(001) Cs2Na3TlO4 surface (P2_1/c, monoclinic), outermost layer Na, subsurface Na and O, from the bulk band edges by r²SCAN => ionization potential 3.34 eV
(110) RbCuO2 surface (Cmcm, orthorhombic), outermost layer Rb, subsurface 2 O, from the bulk band edges by HSE06 => electron affinity 1.70 eV